At the PBEsol on rescaled r2SCAN geometries level, the Cu-F pair (Cu on Ru's site and F off-centre on a vacant Ru site) in hexagonal elemental ruthenium (Ru) (No. 194) (96-site supercell, 3.19 Å apart, on lattice sites 2.65 Å apart, sharing no host neighbours, F beside 3 Ru) (remark: the same calculation in r2SCAN missed its lab check on indium's pairs in Cu and Ag; may include binding to the vacancy beside F) shows a binding energy (positive for attraction) of 0.261 eV.